When TaCo2 (Fd-3m, cubic) (-3% uniaxial strain along [111]) is calculated with PBEsol, the calculated band gap is 0.00 eV. We ran SOGGA on Mg3Pd4Ga2 (P-3m1, trigonal) (+2.4% biaxial strain in the (0001) plane) and found that its volume is 15.6 Å³/atom.